When the (101) surface of CaZr4Zn5 (space group P4/mmm) (9.9 Å film) is calculated with HSEsol, the density of states within about 0.2 eV of the Fermi energy is 0.626 states/eV per atom.
We ran r2SCAN meta-GGA on Ba2Ca3Ag2(110) (space group C2/m) (12.6 Å thick layer) and found that its density of states within about 0.2 eV of the Fermi energy is 0.957 states/eV per atom.
We ran r2SCAN meta-GGA on Sc3BC3(110) (space group P4/mmm) (11.7 Å thick layer) and found that its density of states within about 0.2 eV of the Fermi energy is 0.179 states/eV per atom.
We ran r2SCAN meta-GGA on MnPd4(110) (space group I4/m) (8.6 Å thick layer) (remark: not the ground state) and found that its density of states within about 0.2 eV of the Fermi energy is 0.869 states/eV per atom, its spin polarisation of the electronic states near the Fermi level is -32.21 % and its maximum site-projected spin moment is 4.323 μB.